DFT results

Crystal  Symmetry  Case  Functional  Result
Ag1 Hf1 Zn1  P-6m2  -  PET-OMat-S (machine-learned potential)  V/N 17.8 Å³ per atom
C1 Sc5  R-3m  -  PET-OMAD-S (machine-learned potential)  Hill shear modulus 31.15 GPa; VRH Young's modulus 79.20 GPa; elastic constant C11 121.8 GPa; elastic constant C12 38.90 GPa; elastic constant C13 26.07 GPa; elastic constant C33 98.96 GPa
Cl1 Cs1 I2  R-3m  -  HSE06 hybrid DFT  mixing energy relative to CsCl3 and CsI3 in the R-3m structure 122.6 meV per atom
Au1 Cr1 S2  R-3m  +2% biaxial strain in the (10-10) plane  PET-OMat-S (machine-learned potential)  highest zone-center phonon frequency of the computed cell 384.0 cm⁻¹; E(ε) − E(0) 9.505 meV per atom; average in-plane stress (tensile positive) 3.875 GPa